Y3ScO6 (R-3), +2.25% biaxial strain in the (10-10) plane, other dimensions held by HSE -> calculated band-gap energy 5.94 eV
delafossite CuScO2 (R-3m), (0001) biaxial strain, ε = +3% by TPSS -> electron effective mass m* 0.74 m_e
MgCaRb2Sb2 (P-4m2) by HSE -> V/N 37.5 Å3/atom
CsHSe (P2_1/m) by SCAN -> electron effective mass m* 0.37 m_e
Sc3As2Se (P-3m1), same cell size and shape as Sc3As2S by PET-MAD-S 1.6 (machine-learned potential) -> bulk elastic modulus 97 GPa
WSi7C8 (P3m1) by TPSS (remark: doubtful: it includes the strain energy of another functional's geometry) -> formation energy per atom -0.21 eV/atom
ZnCo2Mn (Fm-3m) by PBEsol+DMFT -> largest long-lived d-shell local moment in the paramagnetic state 3.182 Bohr magnetons, max. d-shell μ_inst 3.417 Bohr magnetons
AuIrBa2 (R3m) by mTASK (remark: doubtful: the average over energy may be far from the value at the Fermi level itself, and can even change the other way) -> density of states within about 0.2 eV of the Fermi energy 0.557 states/eV per atom
Sc2MgSe2S2 (C2) by r²SCAN -> V/N 27.8 Å3/atom
Mn2CrMgB4 (Pmmm) by r²SCAN -> density of states within about 0.2 eV of the Fermi energy 0.337 states/eV per atom
AlPtCoTi (F-43m), uniaxial strain ∥ [001]: +2.4% by r2SCAN+rVV10 -> density of states within about 0.2 eV of the Fermi energy 0.205 states/eV per atom, average band velocity magnitude at E_F 2.837 10⁵ m/s, near-E_F spin polarization 79.31 %, largest local magnetic moment (spin contribution) 1.687 Bohr magnetons
V7Ge (Pm-3) by r²SCAN -> ν (Hill average) 0.294, polycrystalline longitudinal sound velocity 6.882 km s⁻¹, polycrystalline shear wave velocity 3.716 km s⁻¹, Debye temperature derived from elastic moduli 521.0 K
CH7Ga3O (P-1), (010) biaxial strain, ε = -3.6% by rVV10 (remark: doubtful) -> electron effective mass m* 3.02 m_e
TiNb3Pd12 (P-3m1) by r²SCAN -> density of states within about 0.4 eV of the Fermi energy 0.822 states/eV per atom
Nb3B2 (P4/mbm), under uniaxial strain of +3% in the [110] direction, other dimensions fixed by GGA-PBEsol -> density of states within about 0.2 eV of the Fermi energy 0.271 states/eV per atom, total energy per atom referenced to zero strain 14.99 meV atom⁻¹, uniaxial tensile stress (negative in compression) 13.22 GPa
LaFI2 (R3m) by vdW-DF-cx -> calculated band-gap energy 2.62 eV
Ni4PdCo2 (I4mm) by MACE-MPA-0 (machine-learned potential) -> G_VRH 99.46 GPa, E_Hill 257.2 GPa, stiffness matrix element C11 353.2 GPa, stiffness matrix element C12 98.83 GPa, stiffness matrix element C13 166.4 GPa, stiffness matrix element C33 294.9 GPa
In2AgH7 (R-3m) by GGA-PBEsol -> V/N 10.8 Å3/atom
Lu2Ca2O5 (P4/mmm) by HSE -> electron effective mass m* 0.39 m_e
AlB2N2As (Fmm2) by DD-PBE0 -> calculated band-gap energy 1.62 eV
VSi7C8 (P3m1) by GGA-PBEsol -> magnetization M 0.03 Bohr magnetons per atom
Al3AsS3 (Cm) by r²SCAN -> median ħω of optical transitions 6.397 eV
A-La2O3, (11-20) biaxial strain, ε = -1% by PET-OMat-S (machine-learned potential) -> total energy per atom referenced to zero strain 1.422 meV atom⁻¹, half-trace of the in-plane stress tensor (compression negative) -1.405 GPa
AlInAsSb (Pmmn) by HSEsol -> density of states within about 0.2 eV of the Fermi energy 0.305 states/eV per atom
W2ZrTa3C3 (P3m1) by MACE-MPA-0 (machine-learned potential) (remark: without LO-TO splitting) -> highest-frequency Γ mode without LO–TO splitting 578 cm-1
AgNiCo3Nb (R3m), under 4 GPa pressure by GGA-PBEsol -> V/N 12.0 Å3/atom
TaMn2S6 (C2/m), spins alternating (010) planes by vdW-DF-cx (remark: doubtful: it includes the strain energy of another functional's geometry) -> energy relative to the FM-initialized state 130.4 meV per Mn atom
AlGa2InAs4 (P-42m) by r²SCAN -> V/N 24.1 Å3/atom
Cs2TiClBr5 (I4mm), on the lattice of Cs2HfClBr5 by OFR2 -> calculated band-gap energy 1.69 eV
MnCuSi (Cm) by r²SCAN -> magnetization M 0.49 Bohr magnetons per atom
C18H24N2O4 (P-1), under 1 GPa pressure by rVV10 (remark: doubtful: the cell isn't fully relaxed) -> hole effective mass (harmonic mean over directions) 1.453 m_e
GePBr (P6_3mc), under 1 GPa pressure by PBEsol+D3(BJ) -> V/N 20.8 Å3/atom